Calculated properties

crystal  symmetry  system  functional  remark  result
wurtzite GaN  P63mc  substitutional Ba on the Ga site (BaGa)  r2SCAN with HSE06 band edges  further charges may be stable  charge-state transition level (0/1-) referenced to the VBM 1.16 eV; charge-state transition level (0/1-) under the CBM 2.04 eV
O4Sr2Zr  Pbam  substitutional Li on the Sr site (LiSr)  HSE06  -  charge-state transition level (1+/0) referenced to the VBM 0.62 eV; charge-state transition level (1+/0) under the CBM 4.49 eV; charge-state transition level (0/1-) referenced to the VBM 0.73 eV; charge-state transition level (0/1-) under the CBM 4.38 eV
As3Ge2Si  C2/m  substitutional Se on the As site (SeAs), on the 4i (0.34, 0, 0.33) site  HSE06  -  charge-state transition level (1+/0) referenced to the VBM 1.06 eV; charge-state transition level (1+/0) under the CBM 0.04 eV
GaAlSb2  P-4m2  Si on Al's site  DD-RSH-CAM  -  charge-state transition level (1+/0) referenced to the VBM 1.15 eV; charge-state transition level (1+/0) under the CBM 0.01 eV
brannerite-type MgV2O6  C2/m  Mo on V's site  HSE06  -  charge-state transition level (1+/0) referenced to the VBM 3.29 eV; charge-state transition level (1+/0) under the CBM 0.86 eV
BiSiTe3  R-3  H at an interstitial site (H_i)  DD-RSH-CAM  -  charge-state transition level (1+/1-) referenced to the VBM 0.48 eV; charge-state transition level (1+/1-) under the CBM 0.75 eV
m-O2Zr  -  substitutional C on the O site complexed with substitutional Ti on the Zr site (CO–TiZr)  PBE0  some electrons of C_O–Ti_Zr(-3) may be the host's own  charge-state transition level (2-/3-) referenced to the VBM 5.14 eV
cubic AsB  F-43m  arsenic–boron divacancy (VAs–VB)  HSE06  v_As–v_B(-2) can rearrange into a lower defect; v_As–v_B can rearrange into a lower defect  charge-state transition level (2-/3-) referenced to the VBM 1.81 eV; charge-state transition level (2-/3-) under the CBM 0.02 eV